With r²SCAN, we obtain for the 4H-Ge (0001) surface (20.0 Å film, hydrogen-capped) a VBM depth below vacuum of 4.42 eV.